## orthorhombic KCuO2 in Pmmm, temperature: 300
r²SCAN+U results
c-axis lattice thermal conductivity at room temperature from the Boltzmann transport equation with r2SCAN+U: 5.06 W/m·K

## trigonal Ti6Sn2O in P-3m1
r2SCAN results
cell volume per atom: 16.1 Å^3/atom

## trigonal Sc2NbC2Se in P-3m1
r2SCAN results
density: 5.59 g/cm3
energy relative to competing phases: 23 meV/atom
electronic DOS g(EF): 0.21 per eV per atom

## rhombohedral Al3VO6 in R3, temperature: 300, grain: 20
Boltzmann equation in r²SCAN+U results
mean relative phonon linewidth at room temperature (BTE, r2SCAN+U): 1.05 %
relative contribution of phonon coherences to the lattice thermal conductivity at room temperature (BTE, r2SCAN+U): 2.85 %

## In5Ta5O4(CN2)F20 in Cm
HSE06 results
calculated smallest valence-to-conduction band separation at the same k-point: 4.32 eV
bandgap calculated with spin–orbit coupling (SOC): 4.17 eV
density: 4.15 g/cm3
energy relative to competing phases: 32 meV/atom

## rhombohedral BaSrTe2 in R-3m
r2SCAN results
density: 4.89 g/cm3
energy relative to competing phases: 7 meV/atom
cohesive energy per atom: 4.17 eV atom⁻¹

## trigonal Rh3Zn2Al in P-3m1
r2SCAN results
total magnetic moment per atom: 0.00 Bohr magnetons per atom

## hexagonal ReB2, spin-orbit: if heavy
the Boltzmann equation for a metal (on r²SCAN's electron-phonon coupling, with PBEsol's spin-orbit correction) results
resistivity due to electron-phonon scattering at room temperature: 6.17 μΩ·cm
phonon-limited resistivity at room temperature along the most conductive direction (r2SCAN, with any spin-orbit correction): 2.98 μΩ·cm
ρ_max/ρ_min over directions (r2SCAN, SOC-corrected where applicable): 4.45
electron λ_mfp (300 K, r2SCAN, any SOC correction applied): 17.4 nm
Drude momentum relaxation time of electrons at room temperature in r2SCAN, with any spin-orbit coupling correction included: 21.3 fs
electrical resistivity of a square nanowire 8 nm wide at room temperature (r2SCAN, with any SOC correction): 5.9 μΩ·cm

## rhombohedral ZnSn7O8 in R3
TASK results
calculated VBM–CBM gap: 2.70 eV

## tetragonal Ti4RuOs3 in P4/mmm
Ziman's formula (on r²SCAN's electron-phonon coupling, with PBEsol's spin-orbit correction) results
r2SCAN phonon-limited temperature coefficient of resistivity α at room temperature with any correction for spin-orbit coupling: 0.400 % per K

## monoclinic NaMn2FeO6 in C2/m
r²SCAN+U results
bulk modulus: 69 GPa

## trigonal Tl2CdO2 in P-3m1
r²SCAN+rVV10 results
density: 10.00 g/cm3
energy relative to competing phases: 6 meV/atom
cohesive energy per atom: 3.27 eV atom⁻¹

## cubic MgHf3N4 in Pm-3m
r2SCAN results
density: 11.33 g/cm3
energy relative to competing phases: -18 meV/atom
cohesive energy per atom: 6.82 eV atom⁻¹
electronic DOS g(EF): 0.14 per eV per atom

## VO in Pmmn, temperature: 300
Boltzmann equation in r²SCAN+U results
remark: without scattering by spins
average lattice thermal conductivity at room temperature (r2SCAN+U): 59.8 W/m·K
κ_lat along the lowest-conductivity axis (T = 300 K, BTE, r²SCAN+U): 51.84 W/m·K
ratio of maximum to minimum directional lattice thermal conductivity at room temperature from the Boltzmann transport equation with r2SCAN+U: 1.35

## monoclinic MgCd2ZnAs4 in P21
r2SCAN results
ΔHf: -0.26 eV atom⁻¹

## orthorhombic Sb2S5 in Ama2
r²SCAN+rVV10 results
total magnetic moment per atom: 0.00 Bohr magnetons per atom

## orthorhombic HgAsP in Pna21, temperature: 900, bands: hse06, carriers: electrons, doping: 19
strained cells' stresses (r²SCAN) results
AMSET input longitudinal modulus: 83 GPa

## hexagonal WP in P63/mmc
r2SCAN results
bulk modulus: 253 GPa

## monoclinic Te2Se(010) surface in P21/c
r2SCAN results
γ_surf: 0.08 J/m^2

## tetragonal Sn2GeSi in I-42d, temperature: 300, mass of: Si, mass: 72.6
Boltzmann equation in the hybrid HSE06, with Si's mass set to 72.6 results
wave-like tunneling fraction of κL at room temperature from the HSE06 Boltzmann transport equation with one element's atomic mass altered: 1.10 %
4ph share of the total scattering rate of heat-carrying phonons at room temperature (HSE06 phonon BTE, mass substitution on one element): 12.4 %
median mean free path for heat conduction at room temperature from the phonon Boltzmann equation with HSE06 and a modified mass for one element: 548.0 nm
a-axis phonon thermal conductivity κph at room temperature from HSE06 Boltzmann transport with one element's mass artificially changed: 41.71 W/m·K
lattice thermal conductivity along the b axis at room temperature from the Boltzmann transport equation in HSE06 with the atomic mass of one element changed: 41.71 W/m·K
lattice thermal conductivity along the c axis at room temperature (BTE, HSE06) with the atomic mass of one element altered: 38.86 W/m·K

## cubic MgPd3O4 in Pm-3n
HSE06 results
calculated VBM–CBM gap: 0.40 eV

## tetragonal VW2O6 in P42/mnm
r2SCAN results
cell volume per atom: 10.8 Å^3/atom

## monoclinic Sn(OH)I in P21/m
rev-vdW-DF2 results
calculated VBM–CBM gap: 1.47 eV

## monoclinic MgGa6Al5Nb3O24 in Cm
r2SCAN results
bulk modulus: 169 GPa